Calculated properties

We ran a collision-limit estimate on ωB97M-V//PBE0-D3(BJ) on the gas-phase reaction Co(dmp)2 → Co(dmp) + dmp (dmp: 3-dimethylaminopropyl) (remark: not checked against measurements; a ground state's spin is unsure) and found that its log10 of an upper bound on the high-pressure rate constant in s⁻¹ (200 °C) is -10.9, its log10 of an upper bound on the high-pressure rate constant in s⁻¹ (300 °C) is -5.0 and its log10 of an upper bound on the high-pressure rate constant in s⁻¹ (400 °C) is -0.9. When a surface O atom (bonded to Si, and to Ga of the adsorbate; 0.8 Å below the adsorbate-free surface's top heavy atom) beside reacted GaEt3 (split into C4H10Ga (on O) and C2H5 (on Si)) on dried a-SiO2 with strained, exposed Si atoms and 1.4 free OH groups per nm² (coverage 0.69 × 10¹⁴ cm⁻²) is calculated with PBEsol ΔSCF on r2SCAN+rVV10 geometries (remark: its lab check passed, but had no case like this; one small patch, and a learned potential made the glass; the surface is metastable, as it has a lower form; other products may be lower), the core-level O 1s binding energy (from the vacuum level of the adsorbate-free surface, calibrated to one measured line) is 536.53 eV and the core-level O 1s binding-energy shift (relative to the substrate's own line) is -1.65 eV. When a Li_i center in monoclinic Ga2O3 (charge +1, atom: Ga with 6 O at 1.88 to 2.13 Å and 1 Li at 2.30 Å, 2.3 Å from the defect) is calculated with HSE06 ΔSCF on r2SCAN geometries (remark: such values missed their lab check, which had only other elements), the core-level Ga 2p binding-energy shift (relative to the same site in the perfect crystal) is 0.65 eV and the core-level Ga 2p binding-energy shift (relative to the mean over Ga's sites in the perfect crystal) is 0.60 eV. We ran harmonic transition-state theory on RPBE//rev-vdW-DF2 on the reaction NiCp(NO)* + O* → Ni(cyclo[CCHCHCHCH])(NO)* + OH* on Ni(111) and found that its log10 of the forward rate constant in s⁻¹ (200 °C, per site at unit coverages) is -1.3, its log10 of the forward rate constant in s⁻¹ (300 °C, per site at unit coverages) is 1.1 and its log10 of the forward rate constant in s⁻¹ (400 °C, per site at unit coverages) is 2.8.